In4N2PSb (Cm, #8), (001) in-plane biaxial strain of +2%, no out-of-plane cell relaxation by LDA -> mean density of states in a window of roughly ±0.2 eV centred on E_F 0.222 states/eV per atom, energy relative to the unstrained structure 8.623 meV atom⁻¹, mean in-plane normal stress in the tension-positive convention 3.063 GPa
La3Rh2 (R-3, #148) by PET-OMat-S (machine-learned potential) -> volume 26.8 Å³/atom
NaCl-type MgTe, +1.5% isotropic strain within the (001) plane by PBEsol -> theoretical density 4.790 g/cm^3, mean nearest-neighbour (NN) spacing 2.931 Å, shortest bond length from Te to its first coordination sphere 2.931 Å, distance from tellurium to the furthest atom in its first coordination sphere 2.997 Å, relative change in the (001) interplanar spacing -0.743 % [measured: unstrained MgTe (wurtzite, P63mc): density 3.85 g/cm³]
ScNbO4 (Pmn21) by PBE -> volume 11.8 Å³/atom
ordered Ca0.5Sr0.5NbO3 (Pmm2, #25) by MACE-MPA-0 (machine-learned potential) (remark: without LO-TO splitting) -> highest optical phonon frequency at Γ 584 cm-1
Cs2RbF3 (I4/mmm), +1.2% biaxial strain in the (110) plane by PBE -> volume 27.6 Å³/atom
HfMoSe3Te (P3m1, #156), (0001) in-plane biaxial strain of +3%, no out-of-plane cell relaxation by LDA -> mean density of states in a window of roughly ±0.2 eV centred on E_F 0.334 states/eV per atom
CrSb2 (Pnn2), -2.4% uniaxial strain along [010] by PBE -> mean density of states in a window of roughly ±0.4 eV centred on E_F 0.298 states/eV per atom, largest atomic spin magnetic moment 3.080 μB [measured: unstrained CrSb2 (phase not stated): ordered moment 1.94 μB (for Cr, 4 K, neutron diffraction)]